DFT results

Compound; Space group; Case; Method; Result
MoSSe; -; 2D sheet, 2L, θ = 180°, S-over-hollow registry; DFT-HSE06; calculated smallest direct gap 1.621 eV
CoNiAg2Cu4; #129; 2/2 superlattice; EAM (force field); volume 13.3 Å³ per atom
MoSe2; -; sheet, two layers, turned 180°, Se over a hollow; DFT (LDA); electron affinity 4.16 eV
zirconium mononitride; #194; -; DFT (LDA); density of states within about 0.4 eV of the Fermi level 0.274 states/eV per atom
NbSiC2; #186; -; TPSS; density of states within about 0.4 eV of the Fermi level 0.386 states/eV per atom
2H-tungsten diselenide; -; -; PBE+D3(BJ); mean electron effective mass 0.45 electron masses
lead(II) selenide; -; 2D sheet, parallel bilayer, Pb-on-Se stacking; HSE06@PBE; calculated band gap 1.12 eV
LaYGe4; P6/mmm; 1 + 1 superlattice; DFT-r2SCAN; formation energy -0.63 eV per atom
tantalum(IV) sulfide; -; 2D sheet, 2L, θ = 180°, S-over-hollow registry; PBE+D3(BJ); work function 5.95 eV
CsKPtC2; #10; 1/1 superlattice; DFT-PBE; hole mass (harmonic mean over directions) 0.426 m_e
Ir2Cu3Ni3; #13; 2/2 superlattice; r²SCAN+rVV10; "density of states within about 0.4 eV of the Fermi level 0.893 states/eV per atom; spin polarisation near the Fermi level -41.96 %; largest spin moment on one atom 0.797 μB"
CsSnBr2Cl; #123; -; PET-OMat-S (machine-learned potential); formation energy -1.45 eV per atom